Calculated properties

- AsOF [P-1], under 8 GPa pressure: r2SCAN+D3(BJ) volume 12 Å³ per atom
- Ca3GeO5 [P-43m]: SevenNet-l3i5 (machine-learned potential) volume 15 Å³ per atom